DFT results

| crystal | space group | system | method | remark | l = 1 component of the spin population in the atom's PAW sphere [electrons] |
|---|---|---|---|---|---|
| GaInO4Zn | P2/m | O-site S (S_O), Ga and Zn ordered in rows, charge +1, spin 1/2, on the O site with 2 Ga and 2 Zn at a mean 2.03 Å, about Cs symmetry, nucleus: O with 1 Zn at 1.95 Å and 3 In at 2.17 to 2.18 Å, 2.94 Å from the atom with the most spin | HSE06 hybrid DFT | this charge is never the stable one | 0.062 |
| alpha-Al2O3 | - | Al-site Zn (Zn_Al), charge +1, spin 1, about C3 symmetry, nucleus: O with 4 Al at 1.87 to 1.99 Å, 2.63 Å from the atom with the most spin, mean of 3 alike | HSE06 hybrid DFT | - | 0.048 |